DFT results

compound & space group & case & functional & remark & result & experiment \\
\hline
ZrSiO4 & Cmmm & - & CHGNet 0.3.0 (machine-learned potential) & - & lowest optical-branch frequency at the BZ center (negative for an imaginary mode) 173.2 cm-1 & - \\
BAlN2 & P3m1 & - & DFT-PBE & - & lowest optical-branch frequency at the BZ center (negative for an imaginary mode) 304.7 cm-1; mean clamped-ion dielectric constant 4.904; mean long-wavelength refractive index 2.215; optical anisotropy Δn (ne − no) -0.008 & - \\
HfTiO4 & Pmc21 & -1.5% biaxial strain in the (100) plane & DFT-PBEsol & - & lowest optical-branch frequency at the BZ center (negative for an imaginary mode) 40.54 cm-1; mean clamped-ion dielectric constant 3.737; mean long-wavelength refractive index 1.933 & HfTiO4 (orthorhombic, Pbcn): refractive index = 2.2 (film, at 550 nm, annealed, XPS Hf:Ti 0.38:0.62) \\
hexagonal-diamond Ge & P63/mmc & +2.4% biaxial strain in the (0001) plane & DFT-PBEsol & - & lowest optical-branch frequency at the BZ center (negative for an imaginary mode) 50.50 cm-1 & - \\
MoGeSi & Cm & - & MACE-MPA-0 (machine-learned potential) & - & lowest optical-branch frequency at the BZ center (negative for an imaginary mode) 155.3 cm-1 & - \\
ordered Ga0.5Al1.5S3 & R3, No. 146 & biaxially strained by +0.8% in the (0001) plane & DFT-PBE & - & lowest optical-branch frequency at the BZ center (negative for an imaginary mode) 107.0 cm-1; mean clamped-ion dielectric constant 8.079; mean long-wavelength refractive index 2.842; optical anisotropy Δn (ne − no) 0.034 & - \\
Ti2CN & P4/mmm, No. 123 & +1.6% [100] uniaxial strain, lateral dimensions fixed & GFN1-xTB (tight binding) & - & lowest optical-branch frequency at the BZ center (negative for an imaginary mode) 222.5 cm-1 & - \\
ZrNbCN & P4/mmm & - & DFT-r2SCAN & - & lowest optical-branch frequency at the BZ center (negative for an imaginary mode) 197.1 cm-1 & - \\
ordered Cd0.5Hg0.5S0.5Te0.5 & P3m1, No. 156 & - & Stillinger-Weber (force field) & - & lowest optical-branch frequency at the BZ center (negative for an imaginary mode) 55.76 cm-1 & - \\
VMoN2 & P-3m1, No. 164 & - & DFT-PBEsol & - & lowest optical-branch frequency at the BZ center (negative for an imaginary mode) 233.2 cm-1 & - \\
MgCuSe2 & P3m1 & - & PET-MAD-S 1.6 (machine-learned potential) & - & lowest optical-branch frequency at the BZ center (negative for an imaginary mode) 56.94 cm-1 & - \\
CdZrN2 & R-3m & on the lattice of SrZrN2 & MACE-MPA-0 (machine-learned potential) & - & lowest optical-branch frequency at the BZ center (negative for an imaginary mode) -145.0 cm-1 & - \\
Na2O & Pn-3m, No. 224 & at the lattice parameters of Ag2O & DFT-r2SCAN & - & lowest optical-branch frequency at the BZ center (negative for an imaginary mode) -132.2 cm-1 & - \\
Mg2ZnCl6 & C2/m, No. 12 & - & MACE-MPA-0+D3(BJ) (machine-learned potential) & - & lowest optical-branch frequency at the BZ center (negative for an imaginary mode) 82.61 cm-1 & - \\
LaYGa2O6 & I-42m, No. 121 & - & SevenNet-l3i5 (machine-learned potential) & - & lowest optical-branch frequency at the BZ center (negative for an imaginary mode) -178.4 cm-1 & - \\
Al3PAs2 & P3m1 & - & DFT-PBEsol & - & lowest optical-branch frequency at the BZ center (negative for an imaginary mode) 66.56 cm-1 & - \\
In4GaBSb6 & Cm, No. 8 & - & PET-OMAD-S (machine-learned potential) & - & lowest optical-branch frequency at the BZ center (negative for an imaginary mode) 31.43 cm-1 & - \\
ordered Ta0.75Nb0.25C & Pm-3m, No. 221 & - & DFT-PBEsol & - & lowest optical-branch frequency at the BZ center (negative for an imaginary mode) 149.9 cm-1 & - \\
BiInSe3 & - & 2D slab, in-plane strain: +0.75%, biaxial & DFT-PBEsol & - & lowest optical-branch frequency at the BZ center (negative for an imaginary mode) 31.48 cm-1 & - \\
CaMoO3 & Cmcm, No. 63 & - & PET-OMat-S (machine-learned potential) & doubtful: it relaxed to a cell whose proportions differ from the given one's by over 8% & lowest optical-branch frequency at the BZ center (negative for an imaginary mode) -437.8 cm-1 & - \\
HfSe2 & P-3m1, No. 164 & at 2 gigapascals & PBE+D3(BJ) & - & lowest optical-branch frequency at the BZ center (negative for an imaginary mode) 106.9 cm-1 & - \\
Ba2YNbO6 & P4/mmm, No. 123 & - & SevenNet-l3i5 (machine-learned potential) & - & lowest optical-branch frequency at the BZ center (negative for an imaginary mode) -303.8 cm-1 & - \\
BaCuSF & P4/nmm & on the lattice of BaCuSeF & DFT (LDA) & - & lowest optical-branch frequency at the BZ center (negative for an imaginary mode) 15.37 cm-1; mean clamped-ion dielectric constant 5.769; mean long-wavelength refractive index 2.402 & - \\
Hf2ZrTiSi4 & Pm & - & PET-OMAD-S (machine-learned potential) & - & lowest optical-branch frequency at the BZ center (negative for an imaginary mode) 110.5 cm-1 & - \\